First-principles data

According to PBEsol ΔSCF on r2SCAN+rVV10 geometries, a surface Zr atom (bonded to 6 O, and to O of the adsorbate; 1.4 Å below the adsorbate-free surface's top heavy atom) beside adsorbed atomic O on clean monoclinic ZrO<sub>2</sub>(-111) surface (0.75 nm⁻² coverage) (remark: its lab check passed, but had no case like this; less sure for a transition metal in a compound) has a binding energy offset of the zirconium 3d5/2 photoemission peak from the substrate's own peak of 0.21 eV.